First-principles data

## single interstitial Ir atom in a-Y2O3, Fermi level at mid-gap
DFT (r2SCAN) results
remark: not checked against measurements; a learned potential made the glass
thermodynamically stable charge state: 1 e

## capacitor at V = 0 (film: wurtzite Al0.67Sc0.33N (0001), both electrodes: TiN (111) with Ti termination), 8 cation planes thick, ordered alloy with zigzag chains of the rarer cation, rock-salt TiN strained to fit the film, abrupt single-domain model, with Pt in place of the metal of the electrode's first plane at its top interface, polarized toward the top interface
r2SCAN+rVV10 results
remark: not checked against measurements; the electrode is strained by up to 5.6%; an electrode reconstructed
normal component of the zero-field polarization for the geometry of the film's central layers, measured from the centrosymmetric layered hexagonal structure: 114.6 μC cm⁻²
electric flux density D at mid-thickness of the film: 119.3 μC cm⁻²
strain normal to the interface at the film's mid-thickness, taking bulk with the same in-plane lattice as zero: 0.8 %